Formula & Case & Theory & Remark & Result \\
\hline
alpha-cristobalite SiO2 (101) surface, single silanol coverage 4.9 /nm² & reaction O-Hf(NEtMe)3* + tBuOH → O-Hf(NEtMe)2(OtBu)* + HNEtMe (co-reactant's ligand exchange; following O-H* + Hf(NEtMe)4 → O-Hf(NEtMe)3* + HNEtMe; the grafted Hf is bonded to one O and one OH of the surface), surface supercell of 1.63 nm² & r2SCAN+rVV10 & - & Hf–O distance for the bond formed in the reaction, in the product 1.90 Å \\
low-density a-InGaZnO4 model with ρ = 5.53 g·cm⁻³ & O atom (bonded to 1 In, 1 Ga and 1 Zn; 3.37 Å from the defect) at interstitial H (charge +1; as a hydroxyl; nearest metals Zn at 2.4 Å, Ga at 2.5 Å, Ga at 2.5 Å, In at 2.6 Å and In at 3.0 Å) & LAK on r2SCAN geometries & such values missed their lab check; a learned potential made the glass & ¹⁷O quadrupole coupling constant (C_Q) 5.71 MHz \\